When an O atom (bonded to 4 In; 2.84 Å from the defect) at interstitial H (charge +1; as a hydroxyl; nearest metals Zn at 2.6 Å, In at 2.7 Å, Zn at 2.8 Å, In at 2.9 Å and In at 3.2 Å) in amorphous In-Zn-O with In:Zn = 5:1 is calculated with LAK on r²SCAN geometries (remark: such values missed their lab check; a learned potential made the glass), the ¹⁷O QCC (C_Q) is -1.98 MHz.
When HCl/a-Si<sub>3</sub>N<sub>4</sub> (4.3 F nm⁻², 4.3 NH nm⁻²) (adsorbed as the whole molecule, 0.86 per square nanometre) is calculated with r²SCAN+rVV10 (remark: one small patch, and a learned potential made the glass; the surface is metastable, as it has a lower form), the net Bader charge of the adsorbate is -0.08 e and the vacuum level shift ΔE<sub>vac</sub> due to adsorption is 0.52 eV.
When an F atom (bonded to Si of the surface; one of 2 alike) of reacted octafluorocyclobutane (split into C4F6 (with no bond to the surface) and 2 × F (on Si)) on bare Si(100), with buckled dimers (p(2×2)) (coverage 0.85 per nm²) is calculated with HSE06 ΔSCF on r²SCAN+rVV10 geometries (remark: its lab check passed, but had no case like this; other products may be lower), the E<sub>B</sub>(F 1s) (adsorbate-free surface E<sub>vac</sub> = 0, calibrated to one experimental line) is 690.32 eV.
When CH<sub>2</sub>F<sub>2</sub> on partially silylated alpha-cristobalite SiO<sub>2</sub>(101) with 2.4 OSiMe3 and 2.4 OH per nm² (adsorbed as the whole molecule, 0.61 per square nanometre) is calculated with RPBE-D3//r²SCAN+rVV10 (remark: not checked against measurements; one of several forms of this termination), the adsorption energy (negative if bound) is -0.33 eV.
When free-standing 1T-SnSe<sub>2</sub> monolayer with In at the Sn site is calculated with HSE06 hybrid DFT (remark: a lower bound, as the guest's own compounds aren't counted; not checked against measurements), the neutral defect formation energy under Sn-rich conditions, with μ_In referenced to solid In is 0.64 eV and the neutral defect formation energy under Se-rich conditions, with μ_In referenced to solid In is -0.57 eV.
We ran HSE06 hybrid DFT on Mo-substitutional Si in freestanding ML 2H-MoS<sub>2</sub> (remark: the spin is unsure; such sites, shapes and spins missed their lab check) and found that its spin magnetic moment per supercell, charge state +1 is 3 Bohr magnetons and its spin magnetic moment per supercell, charge state 0 is 2 Bohr magnetons.
When an MFM capacitor at V = 0 (film: Pca21 Hf<sub>0.5</sub>Zr<sub>0.5</sub>O<sub>2</sub> (001), both electrodes: W (110)) (monodomain film of 8 cation planes, chemically ordered, abrupt contacts, mismatch taken up by straining the bcc W, cubic fluorite as the zero of P, top interface decorated with 1/2 extra N per cation in the topmost plane) is calculated with LDA on r²SCAN+rVV10 geometries (remark: not checked against measurements; such voltages were far off in lab checks, mostly with the wrong sign), the built-in potential difference at zero D field (electron SBH, top minus bottom) is 0.07 V.
When the reaction RuBr(g) → Ru(g) + Br(g) is calculated with PBE0-D3(BJ)//ωB97X-D3(BJ) (remark: not checked against measurements; an atom's spin-orbit lowering may be too small), the bond strength (BDE, 0 K) is 3.24 eV.
We ran r²SCAN+rVV10 on monoclinic (P21/c) Hf0.5Zr0.5O2 with Al on 6.25% of the cation sites and compensating vacancies on 1.56% of the O sites (clamped to the polar phase's (001) plane at 0% biaxial strain, in its own lowest orientation, one quasi-random Hf15Zr15Al2O63 cell) (remark: not checked against measurements) and found that its calculated band-gap energy (counting any defect levels) is 4.29 eV.
We ran r²SCAN on r²SCAN+rVV10 geometries on the 10-cation-layer free-standing (11-20) slab of hexagonal wurtzite AlN (P63mc) (after adsorption of 1 NH<sub>3</sub> per 27 Å² on each of the two surfaces) (remark: not checked against measurements) and found that its surface energy σ (mean of both faces, relative to the crystal and free NH3 at 0 K) is 1.36 J/m^2, its ΔE vs. bulk WZ (P63mc) + free NH<sub>3</sub> at 0 K is 226.4 meV per cation and its ΔE per adsorbed NH<sub>3</sub> with respect to the clean film (negative when adsorption is favored) is -1.972 eV.
We ran r²SCAN + T-matrix and Boltzmann transport on interstitial H in 3C-SiC (space group F-43m) (charge +1, no free-carrier scattering) (remark: this method missed its lab check on dopants that give free carriers; the defect's scattering is probably a little low; rough, as an atom is too loosely held to be harmonic; its structure depends on the supercell's size) and found that its lattice heat conductivity for 1 × 10¹⁷ defects per cubic centimetre at 300 K is 498 W/m·K, its phonon thermal conductivity at 300 K and a defect density of 1 × 10¹⁸ cm⁻³ is 472 W/m·K, its κ<sub>L</sub> at 300 K with 1 × 10¹⁹ defects/cm³ is 392 W/m·K, its κ<sub>L</sub> at 300 K with 1 × 10²⁰ defects/cm³ is 212 W/m·K and its lattice thermal conductivity (LTC) with 1 × 10^21 defects/cm^3 at T = 300 K is 54.8 W/m·K.
We ran r2SCAN meta-GGA on wurtzite Zn0.67Mg0.33O with Se on 2.08% of the anion sites (stress-free, one quasi-random Zn32Mg16O47Se cell, single domain) (remark: the same calculation in r2SCAN+rVV10 missed its lab check) and found that its 33 component of the piezoelectric strain tensor d is 14.4 pm/V, its 31 component of the piezoelectric strain tensor d is -6.6 pm/V, its 15 component of the piezoelectric strain tensor d is -10.4 pm/V and its effective piezoelectric coefficient d33,f of a clamped film along c is 7.41 pm/V.
When an O atom (bonded to 1 In and 2 Ga; 3.32 Å from the defect) at interstitial H (charge +1; as a hydroxyl; nearest metals Ga at 2.4 Å, In at 2.5 Å, Zn at 2.8 Å, Ga at 2.9 Å and In at 3.4 Å) in amorphous oxide with a metal composition of In:Ga:Zn = 2:2:1 is calculated with HSE06 on r²SCAN geometries (remark: such values missed their lab check; a learned potential made the glass), the ¹⁷O QCC (C_Q) is 5.08 MHz.
When hexagonal Ru (ruthenium metal) (space group P6<sub>3</sub>/mmc) ([0001] compression with full transverse and shear relaxation) is calculated with r2SCAN meta-GGA, the min. Ru-Ru distance at max. stress (neighbors defined at zero strain) is 2.48 Å and the length of the longest original Ru–Ru bond at the stress maximum is 2.89 Å.
When F occupying the oxygen site in a-InGaZnO<sub>4</sub> cooled from the melt at 3 K/ps (O site, original bond lengths 1.98 Å (Zn) and 2.15, 2.17, 2.19 Å (In)) is calculated with HSE06 (relaxed in HSE06) (remark: a learned potential made the glass; not checked against measurements; one site in one model), the ΔE for filling V_O with ½F<sub>2</sub> (q = 0 → +1, E<sub>F</sub> = E<sub>CBM</sub>, negative if favorable) is -4.96 eV and the ΔE for filling V_O with ½F<sub>2</sub> (q = +2 → +1, E<sub>F</sub> = E<sub>CBM</sub>, negative if favorable) is -4.45 eV.
When B1 lanthanum monosulfide (r2SCAN-relaxed structure) is calculated with r²SCAN+SOC + Boltzmann transport with a constant mean free path (remark: the same calculation in r2SCAN missed its lab check; without dispersion, so weakly bound layers or chains may lie too far apart), the normal Hall coefficient at 295 K (low field, negative for n-type conduction) is -2.67 ×10⁻¹⁰ m³/C.